Computed values

Cd<sub>2</sub>GeSiAs<sub>4</sub> (I-4, #82) (at 300 K) was studied in r²SCAN+rVV10, where its cubic force at classical thermal amplitudes (% of harmonic) equals 18, its four-phonon share of heat-carrying phonon scattering in per cent equals 15 and its Wigner coherence term as a percentage of total κ<sub>L</sub> equals 1. intermetallic CaZnPb (P6<sub>3</sub>mc, #186) was studied in HSE06 + SOC, where its intrinsic electrical conductivity in the a direction divided by the relaxation time at 300 K equals 81 ×10¹⁸ per Ω m s, its intrinsic electrical conductivity in the a direction divided by the relaxation time at 600 K equals 84 ×10¹⁸ per Ω m s, its intrinsic electrical conductivity in the a direction divided by the relaxation time at 900 K equals 88 ×10¹⁸ per Ω m s, its undoped electrical conductivity over relaxation time along the c axis at 300 K equals 35 ×10¹⁸ per Ω m s, its undoped electrical conductivity over relaxation time along the c axis at 600 K equals 37 ×10¹⁸ per Ω m s and its undoped electrical conductivity over relaxation time along the c axis at 900 K equals 39 ×10¹⁸ per Ω m s. Within r²SCAN, RbZn<sub>2</sub>(BO<sub>3</sub>)Br<sub>2</sub> (R32, #155) is found to have a frequency of the strongest Raman-active phonon of 61 1/cm, a percent of the area under the Raman spectrum due to the strongest band of 67, a Raman efficiency (strongest line) of 72 ×10⁻⁹ per cm per sr, a total Raman scattering efficiency S of 110 ×10⁻⁹ per cm per sr and a ⟨ε<sub>∞</sub>⟩ of 2.55. Within r²SCAN+U, orthorhombic YNiO<sub>3</sub> (remark: has imaginary modes; without LO-TO splitting) is found to have a highest Γ-point phonon frequency of 597 1/cm. Within r²SCAN, chalcopyrite AgAlS<sub>2</sub> (at 300 K) is found to have a κ<sub>lat</sub> of 1.2 W/(m K), an isotopically pure κ<sub>ph</sub> of 1.2 W/(m K), a lattice contribution to the thermal conductivity with 100 nm grains of 0.95 W/(m K), a phonon thermal diffusivity of 0.72 mm²/s, a volumetric heat capacity at constant volume of 1.71 MJ/(m³ K) and an anharmonic linewidth/frequency (heat-capacity-weighted, %) of 4.3. Electrons in alpha-TiNBr (Pmmn) was studied in HSE06 + SOC, where its Seebeck coefficient α for a doping density of 1e+18/cm³ at 300 K equals -486 μV K⁻¹, its Seebeck coefficient α for a doping density of 1e+19/cm³ at 300 K equals -288 μV K⁻¹, its Seebeck coefficient α for a doping density of 1e+20/cm³ at 300 K equals -97 μV K⁻¹ and its Seebeck coefficient α for a doping density of 1e+21/cm³ at 300 K equals -10 μV K⁻¹. Ba2NbF8 (Cm) was studied in r²SCAN, where its net magnetic moment μ equals 0.00 μB/atom. tetradymite-type Hf2PTe2 (R-3m) was studied in PBEsol + SOC, where its EPC constant λ equals 0.37, its relative contribution of the three lowest phonon branches to λ equals 31 %, its SC transition temperature (Tc) equals 0.12 K, its anisotropic T<sub>c</sub> equals 0.14 K, its T<sub>c</sub>^McMillan equals 0.14 K and its Allen–Dynes T<sub>c</sub> equals 0.14 K. the yttrium copper magnesium telluride YCuMgTe<sub>3</sub> (P2<sub>1</sub>/m, #11) was studied in HSE06 + SOC, where its Seebeck coefficient α (undoped, direction of maximum σ, T = 600 K) equals 266 μV K⁻¹, its Seebeck coefficient α (undoped, direction of maximum σ, T = 900 K) equals 162 μV K⁻¹, its Seebeck coefficient α without doping (second most conductive axis, T = 600 K) equals -659 μV K⁻¹, its Seebeck coefficient α without doping (second most conductive axis, T = 900 K) equals -487 μV K⁻¹, its undoped Seebeck coefficient along the third-best conducting direction at 600 K equals 248 μV K⁻¹ and its undoped Seebeck coefficient along the third-best conducting direction at 900 K equals 143 μV K⁻¹. Mg2MnSnO6 (R3) was studied in HSE06, where its electronic part of the relative permittivity (ε<sub>el</sub>) equals 4.70, its n equals 2.17, its birefringence magnitude equals 0.030, its sub-gap reflectivity R equals 0.136 and its electronic part of the polarisability (α<sub>el</sub>) equals 13.6 Å³ per formula unit. chalcopyrite ZnSiAs<sub>2</sub> was studied in r²SCAN, where its temperature derivative of the valence band maximum energy at 300 K without thermal expansion equals 0.10 meV/K, its ZPR_v at fixed lattice constants equals 19 meV and its valence band edge shift at 300 K (fixed lattice) equals 39 meV. Sr<sub>4</sub>OBr<sub>6</sub> (P6<sub>3</sub>mc, #186) was studied in r²SCAN+rVV10 and r²SCAN, where its maximum longitudinal piezoelectric modulus e equals 0.16 C/m2, its maximum longitudinal piezoelectric strain coefficient equals 4.3 pC/N, its maximum shear piezoelectric charge constant equals 5.2 pC/N, its abs(d<sub>h</sub>) equals 0.9 pC/N, its maximum g<sub>33</sub> over all directions equals 61.6 mV m/N and its maximum thickness-mode electromechanical coupling coefficient k_t² equals 0.6 %.